DFT results

We ran transition-state theory on optB88-vdW//r2SCAN+rVV10 on the reaction O-H* + HfCl4 → O-HfCl3* + HCl at a full inhibitor layer of 1,3-diisopropylimidazol-2-ylidene (bound by IiPr + H* → C9H17N2*; 0.7 per nm²) on a-SiO2 (4.1 OH/nm²) (at a gas pressure of 10 Pa, in a 1.45 nm² simulation cell) (remark: not checked against measurements; one patch of a glass that a learned potential made; the slab has a lower form; with estimated vibrations) and found that its Arrhenius activation energy E_a with the adsorbed state as initial state, T = 250 °C is 1.08 eV, its log10 k_fwd (k_fwd in s⁻¹, adsorbed reactant) at 250 °C is 2.7, its log10(k_rev/s⁻¹) at 250 °C is 4.3, its Arrhenius desorption energy E_des of the gaseous product, T = 250 °C is 0.33 eV, its log10 of the desorption rate constant of the gaseous product in s⁻¹ at 250 °C is 12.4 and its log10 γ (γ = reaction probability per collision) at 250 °C is 0.0.
We ran r2SCAN on a Ga atom (with a share of the trapped electrons; neighbours O at 1.81, 1.91 and 1.96 Å; nearest metal In at 2.60 Å; 1.54 Å from the defect) at an O vacancy (charge 0; the missing O was bonded to 1 In and 2 Ga; nearest metals Ga at 1.5 Å, In at 1.7 Å, Ga at 2.5 Å, Zn at 3.3 Å and In at 3.4 Å) in amorphous InGaZnO4 of low density (5.53 g/cm³) (remark: a learned potential made the glass) and found that its increase in s-electron count within the atomic sphere relative to the same atom without the defect is 0.09.
We ran optB88-vdW//rev-vdW-DF2 on the reaction Mo(CH2CHCH2)4(g) + 24 N2O(g) → Mo(s) + 12 CO2(g) + 10 H2(g) + 24 N2(g) (remark: this method missed its lab check, putting depositions too far uphill) and found that its electronic contribution to the reaction energy is -56.71 eV, its Gibbs free energy of reaction at 200 °C and 1 bar partial pressure of each gas is -73.57 eV, its Gibbs free energy of reaction at 300 °C and 1 bar partial pressure of each gas is -76.50 eV and its Gibbs free energy of reaction at 400 °C and 1 bar partial pressure of each gas is -79.48 eV.
We ran scalar-relativistic r2SCAN on an isolated system of one neutral silver atom and one neutral thallium atom (lowest-energy state found, with respect to the isolated atoms) (remark: not checked against measurements) and found that its energy relative to the separated atoms at R = 0.9 Å is 501.2 eV, its energy relative to the separated atoms at R = 1 Å is 320.6 eV and its energy relative to the separated atoms at R = 1.1 Å is 207.7 eV.